Computed values

Calculations on interstitial O atom in the vicinity of the a-SiO₂/a-InGaZnO₄ interface (amorphous SiO₂ layer, 1.8 Å away from interface 1, bonded to 2 silicon atom(s) when the charge is +2 and 2 when it is -2) with TASK (remark: one site in one model; includes a wider rearrangement of the stack; the defect moves or rebonds away from this site; not converged with the cell's size; an unsure charge correction; its depth differs with its charge; the same calculation in HSE06 missed its lab check) yield a transition level above valence band of amorphous InGaZnO4 (+2/0) of 0.15 eV.